Crystal; Symmetry; System; Method; Remark; Surface energy per unit area [J/m²]
CuReO4; I-4; (100) surface; r²SCAN+U+rVV10; -; 0.3
(001)-oriented tetragonal Cd6Te5S surface; P-42_1m, no. 113; -; r²SCAN+rVV10; -; 0.5
(10-10)-oriented hexagonal delafossite copper scandium oxide surface; -; -; r²SCAN; -; 0.9
(011)-oriented orthorhombic lanthanum palladium boride LaPd4B surface; Pnma, no. 62; -; r²SCAN; -; 1.4
LaY3Hf2Ta2N10; Pm; (010) surface; PBEsol; -; 1.4
(11-21)-oriented trigonal Ag2Zn3SiO6 surface; P31m, no. 157; -; r²SCAN; may be polar; 1.0
(112)-oriented orthorhombic yttrium magnesium silicide Y6Mg5Si4 surface; Immm, no. 71; -; r²SCAN; -; 0.9
La3RhC4; Immm; (010) surface; r²SCAN+rVV10; -; 0.9
orthorhombic CaIrIn4 intermetallic; Pmma, no. 51; (101) facet; r²SCAN; -; 0.9
Li4Ca2Cu6As4S13; I-42m; (101) surface; r²SCAN; may be polar; 0.4
(210)-oriented cubic Cd30SnSe24S8 surface; P-43m, no. 215; -; r²SCAN+rVV10; may be polar; 0.7
(10-2)-oriented triclinic (N2O)(SO2F2)3 surface; P1, no. 1; -; r²SCAN+rVV10; -; 0.1
(111)-oriented cubic actinium ruthenium germanide AcRuGe3 surface; Pm-3n, no. 223; -; r²SCAN; -; 1.1
(221)-oriented L12 titanium trialuminide surface; Pm-3m, no. 221; -; r²SCAN; -; 1.4
tetragonal CuTl2Pb2 intermetallic; P4bm, no. 100; (112) facet; r²SCAN; -; 0.4
(210)-oriented tetragonal magnesium zinc hafnium oxide MgZnHfO4 surface; P4_122, no. 91; -; r²SCAN; -; 1.5
(001)-oriented triclinic Bi12PdTa3O27F surface; P1, no. 1; -; r²SCAN; -; 0.6
(011)-oriented monoclinic Ir4Si3As2Te3 surface; Pc, no. 7; -; r²SCAN+rVV10; may be polar; 1.7
NaNbS6; Cmcm; (101) surface; r²SCAN; perhaps lowered by a distortion; 0.0
(42-1)-oriented monoclinic Ti5Fe2Ru8Sn2Si3 surface; C2/m, no. 12; no spin; r²SCAN+rVV10; -; 2.8
(11-26)-oriented rhombohedral LiAl2SbO6 surface; R3, no. 146; -; r²SCAN; -; 1.8
(10-1)-oriented monoclinic LiInHfZrS6 surface; C2/c, no. 15; -; r²SCAN+rVV10; may be polar; 0.7
Hg2Ta2O7; Fd-3m; (210) surface; r²SCAN; may be polar; 1.2
CaYGaGeO6; Pm; (100) surface; r²SCAN+rVV10; -; 1.7